Simulation summary

[r2SCAN ΔSCF on r2SCAN+rVV10 geometries] NH2/H-terminated AlN(10-10) (one NH2 on each top-layer Al, one H on each top-layer N), Si atom (in C4H13N2Si; bonded to H and 2 N, and to N of the surface) of the adsorbed product of the step N-H* + SiH(NMe2)3 → N-SiH(NMe2)2* + HNMe2, at a coverage of 1.08/nm² (remark: not checked against measurements; the product may have lower forms): Si 2p3/2 binding energy shift referenced to Si bonded to H and 3 N in gaseous SiH(NMe2)3 = -1.12 eV, initial-state part of the Si 2p3/2 shift (relative to Si bonded to H and 3 N in gaseous SiH(NMe2)3) = -0.15 eV, final-state (screening) part of the Si 2p3/2 shift (relative to Si bonded to H and 3 N in gaseous SiH(NMe2)3) = -0.97 eV
[HSE06 on r2SCAN geometries] amorphous oxide with a metal composition of In:Ga:Zn = 1:4:1, O atom (bonded to 1 In and 2 Ga; 2.44 Å from the defect) at interstitial H (charge -1; as a hydroxyl; nearest metals Ga at 2.3 Å, Ga at 2.5 Å, Ga at 2.5 Å, Ga at 2.6 Å and Ga at 2.7 Å) (remark: such values missed their lab check; a learned potential made the glass; it may ionize in a larger cell; metals trap two of the electrons, and in HSE06 such forms are almost never as stable as charge +1): C_Q(¹⁷O) = 5.23 MHz
[HSE06 on r2SCAN+rVV10 geometries] Hf0.5Zr0.5O2:Si (polar orthorhombic, Pca2_1) with Si on 3.12% of cation sites and 3.12% of O sites vacant, the vacancies uncompensated, stress-free, single Zr16Hf15SiO62 special quasirandom structure, collective polarization reversal through the nonpolar tetragonal intermediate (remark: not checked against measurements): ferroelectric switching barrier = 32.8 meV per formula unit
[r2SCAN+rVV10//rev-vdW-DF2] N2H4* → NH2NH* + H* on Ru(0001) with 1.9 nm⁻² of preadsorbed 1,3-cyclohexadiene, 1.59 nm² cell, chd: 1,3-cyclohexadiene (remark: the same calculation in rev-vdW-DF2 missed its lab check on clean surfaces' barriers; any barrier to entering the layer is left out): transition-state energy referenced to the vapour-phase reactant = -0.44 eV
[HSE06 ΔSCF on r2SCAN+rVV10 geometries] hydroxyl-covered anatase TiO2(001) with a terminal OH density of 4.7 × 10¹⁴ cm⁻², N atom (in C7H11NTi; bonded to 2 C and Ti) of the adsorbed product of the step O-H* + O-Ti(C5H5)(NMe2)2* → (O)2Ti(C5H5)(NMe2)* + HNMe2 (earlier: TiCp(NMe2)3 binds at O-H and loses NMe2 as HNMe2), at a coverage of 0.78/nm² (remark: its lab check passed, but had no case like this; the real surface's full reconstruction is left out; the product may have lower forms): binding energy E_b of the nitrogen 1s level with respect to the vacuum level of the surface without adsorbates (calibrated to one measured line) = 402.95 eV
[RPBE//r2SCAN+rVV10] α-AlF3(01-12) at its fivefold site, ligand transfer F* + Sn(acac)2 → acac* + SnF(acac), which hands acac to a top Al atom (originally bonded to 5 F), 1.92 nm² cell (remark: r2SCAN+rVV10 missed its lab check on barriers; a higher saddle may lie on the way; a lower path may exist; a more strongly bound state lies off this path; the saddle covers only a later part of the step; the saddle may be that of another motion): overall barrier height with desorption, max(E_j − E_i) for state j after state i = 0.61 eV
[rev-vdW-DF2] a-SiO2 (4.1 OH/nm²), band of the C-C stretch of CH bonded to two C and Hf (one mode per cell) at the reacting site before the step O-H* + (O)2Hf(C5H5)(NMe2)* → (O)3Hf(C5H5)* + HNMe2 (earlier: HfCp(NMe2)3 binds at O-H and loses NMe2 as HNMe2, then the grafted group loses NMe2 as HNMe2 to another O-H), slab model with a cell area of 1.5 nm² (remark: one small patch, and a learned potential made the glass): average length of the bonds undergoing the stretching vibration = 1.422 angstrom
[binary-encounter-Bethe (BEB) theory on G0W0 levels//ωB97X-D3(BJ)] gaseous SiH3O, name: siloxy radical (remark: not checked against measurements): total ionisation cross section σ_ion for 100 eV electrons = 5.48 Å², total ionisation cross section σ_ion for 200 eV electrons = 4.37 Å², total ionisation cross section σ_ion for 500 eV electrons = 2.58 Å², total ionisation cross section σ_ion for 1000 eV electrons = 1.56 Å²
[PBEsol on HSE06 geometries] m-hafnium(IV) oxide, S(O)-V(Hf) associate, charge -1, spin 1/2, on the O site with 3 Hf at a mean 2.08 Å, about C1 symmetry, nucleus: O with 3 Hf at 2.03 to 2.18 Å, 5.01 Å from the atom with the most spin (remark: this charge is never the stable one): a_iso(¹⁷O) = -2.41 MHz, A_dip(¹⁷O) (A∥ = A_iso + 2A_dip) = -2.02 MHz, net spin within the atom's Voronoi cell = 0.013 electrons
[LAK ΔSCF on r2SCAN geometries] a-In-Ga-O (cation ratio In:Ga = 1:5), O atom (neighbours Ga at 1.84 Å (which has 4 O), Ga at 1.92 Å (5 O), Ga at 2.01 Å (6 O); 2.8 Å from the defect) at an O vacancy holding one H (charge -1; as H on metal; the missing O was bonded to 3 Ga; nearest metals Ga at 1.9 Å, Ga at 2.1 Å, Ga at 2.2 Å, Ga at 3.2 Å and Ga at 3.3 Å) (remark: not checked against measurements; a learned potential made the glass; metals trap two of the electrons, and in HSE06 such forms are almost never as stable as charge +1; without the cell's charged background, about 0.2 eV higher per unit of positive charge): O 1s binding energy relative to the average for oxygen in the defect-free film = -0.41 eV
[r²SCAN] amorphous oxide with a metal composition of In:Ga:Zn = 3:1:1, Ga atom (bonded to 5 O at 1.82 to 2.14 Å), pristine structure from quench run 7 (remark: such values missed their lab check; a learned potential made the glass): NQCC C_Q for Ga-71 = -28.7 MHz, quadrupolar asymmetry parameter η_Q = 0.30
[HSE06 on r2SCAN geometries] a-In-Ga-O (cation ratio In:Ga = 3:1), In atom (bonded to 7 O at 2.15 to 2.46 Å), pristine structure from quench run 7 (remark: such values missed their lab check, which had only other elements; a learned potential made the glass): C_Q (e²qQ/h) of ¹¹⁵In = 156 MHz